Simulation summary

tetragonal Nb8Ir intermetallic (I4/mmm), 193Ir Mössbauer spectrum
functional: r²SCAN
Ir isomer shift relative to Ir metal: 1.42 mm/s

CrMnIrGa (F-43m), 193Ir Mössbauer spectrum
functional: r²SCAN
Ir isomer shift relative to Ir metal: 0.01 mm/s
Ir quadrupole splitting: 0.00 mm/s

tetragonal Ni9IrPt2 intermetallic (P4/mmm), 193Ir Mössbauer spectrum
functional: r²SCAN
Ir isomer shift relative to Ir metal: 0.71 mm/s

orthorhombic HfZr2NiIr2Al3 (Amm2), 193Ir Mössbauer spectrum
functional: r²SCAN
Ir isomer shift relative to Ir metal: 1.92 mm/s

orthorhombic Ir2Al5 intermetallic (Cccm), 193Ir Mössbauer spectrum
functional: r²SCAN
Ir isomer shift relative to Ir metal: 0.69 mm/s

BaIrZn2Ge (P4/mmm), 193Ir Mössbauer spectrum
functional: r²SCAN
Ir isomer shift relative to Ir metal: 0.24 mm/s

tetragonal La6Ir4Pd intermetallic (I-42m), 193Ir Mössbauer spectrum
functional: r²SCAN
Ir isomer shift relative to Ir metal: 2.59 mm/s

orthorhombic Y3Ir2Si3 (yttrium iridium silicide) (Cmcm), 193Ir Mössbauer spectrum
functional: r²SCAN
Ir isomer shift relative to Ir metal: 0.16 mm/s

rhombohedral Ti3IrSe8 (titanium iridium selenide) (R-3m), 193Ir Mössbauer spectrum
functional: r²SCAN+rVV10
Ir isomer shift relative to Ir metal: -1.16 mm/s

Ca5Ir (Pnma), 193Ir Mössbauer spectrum
functional: r²SCAN
Ir isomer shift relative to Ir metal: 2.24 mm/s

orthorhombic TiFeNiIr intermetallic (Pmmm), 193Ir Mössbauer spectrum
functional: r²SCAN
Ir isomer shift relative to Ir metal: 1.39 mm/s

hexagonal Mg3IrIn3 intermetallic (P63/mmc), 193Ir Mössbauer spectrum
functional: r²SCAN
Ir isomer shift relative to Ir metal: -0.03 mm/s

tetragonal BaSrIr2Si2 (barium strontium iridium silicide) (P4mm), 193Ir Mössbauer spectrum
functional: r²SCAN+rVV10
Ir isomer shift relative to Ir metal: -0.01 mm/s

orthorhombic FrIrTeO6 (Imma), 193Ir Mössbauer spectrum
functional: r²SCAN
Ir isomer shift relative to Ir metal: -0.22 mm/s

IrInGa2 (Cmcm), 193Ir Mössbauer spectrum
functional: r²SCAN
Ir isomer shift relative to Ir metal: -0.18 mm/s

monoclinic Sr2Ir intermetallic (C2/m), 193Ir Mössbauer spectrum
functional: r²SCAN
Ir isomer shift relative to Ir metal: 1.84 mm/s

tetragonal Zr5Ru4Ir intermetallic (P4/mmm), 193Ir Mössbauer spectrum
functional: r²SCAN
Ir isomer shift relative to Ir metal: 1.65 mm/s

trigonal LaNiIrO6 (lanthanum nickel iridium oxide) (P312), 193Ir Mössbauer spectrum
functional: r²SCAN
Ir isomer shift relative to Ir metal: 0.87 mm/s

rhombohedral Hf2Fe3Ir intermetallic (R-3m), 193Ir Mössbauer spectrum
functional: r²SCAN
Ir isomer shift relative to Ir metal: 1.63 mm/s

cubic MgRh6Ir intermetallic (Fm-3m), 193Ir Mössbauer spectrum
functional: r²SCAN
Ir isomer shift relative to Ir metal: 0.90 mm/s
Ir quadrupole splitting: 0.00 mm/s

monoclinic NiIrTe4 (nickel iridium telluride) (P2/m), 193Ir Mössbauer spectrum
functional: r²SCAN+rVV10
Ir isomer shift relative to Ir metal: -0.52 mm/s

rhombohedral Mg2IrCu3 intermetallic (R-3m), 193Ir Mössbauer spectrum
functional: r²SCAN
Ir isomer shift relative to Ir metal: 0.48 mm/s

Ir2AuSi4 (R-3m), 193Ir Mössbauer spectrum
functional: r²SCAN
Ir isomer shift relative to Ir metal: 1.09 mm/s

tetragonal MgIr2Si2 (magnesium iridium silicide) (I4/mmm), 193Ir Mössbauer spectrum
functional: r²SCAN
Ir isomer shift relative to Ir metal: -0.03 mm/s

rhombohedral La6Rh2IrPt intermetallic (R3), 193Ir Mössbauer spectrum
functional: r²SCAN
Ir isomer shift relative to Ir metal: 3.57 mm/s

tetragonal Rh2IrPt intermetallic (P4/mmm), 193Ir Mössbauer spectrum
functional: r²SCAN
Ir isomer shift relative to Ir metal: 0.59 mm/s

Na2GeIr2S6 (C2/m), 193Ir Mössbauer spectrum
functional: r²SCAN
Ir isomer shift relative to Ir metal: -0.75 mm/s

orthorhombic AuSnIrS3 (gold tin iridium sulfide) (Cmcm), 193Ir Mössbauer spectrum
functional: r²SCAN
Ir isomer shift relative to Ir metal: -0.76 mm/s

tetragonal CaIrGa6 intermetallic (P4/mmm), 193Ir Mössbauer spectrum
functional: r²SCAN
Ir isomer shift relative to Ir metal: 0.37 mm/s

YIr3Si7 (R-3c), 193Ir Mössbauer spectrum
functional: r²SCAN
Ir isomer shift relative to Ir metal: 0.45 mm/s

CsCl-type YbIr, 193Ir Mössbauer spectrum
functional: r²SCAN
Ir isomer shift relative to Ir metal: 1.08 mm/s
Ir quadrupole splitting: 0.00 mm/s

Ca8IrSn2 (C2/m), 193Ir Mössbauer spectrum
functional: r²SCAN
Ir isomer shift relative to Ir metal: 1.65 mm/s